According to HSE06 on r²SCAN geometries, a Ga atom (bonded to 4 O; 3.44 Å from the defect) at interstitial H (charge -1; as a hydroxyl; nearest metals In at 2.5 Å, In at 2.7 Å, Ga at 2.9 Å, In at 3.0 Å and Ga at 3.0 Å) in amorphous InGaZnO4 of low density (5.53 g/cm³) (remark: such values missed their lab check; a learned potential made the glass; it may ionize in a larger cell; metals trap two of the electrons, and in HSE06 such forms are almost never as stable as charge +1; the sign means little, as η is near 1) has a ⁷¹Ga quadrupolar coupling constant C_Q of -23.3 MHz.